Simulation summary

a single Co adatom on Ta(110) with In in a quarter of its top layer by r2SCAN+rVV10 (remark: functionals disagree on its spin; the added element's arrangement is assumed) -> nearest-neighbor Ta distance at the lowest-energy site 2.44 Å, adatom z coordinate at its ground-state site, with the clean surface's topmost atom at z = 0 1.22 Å, q_Bader at the most stable adsorption site -0.55 e, magnitude of the adatom's Hirshfeld magnetic moment (spin only) at the lowest-energy site 1.65 μB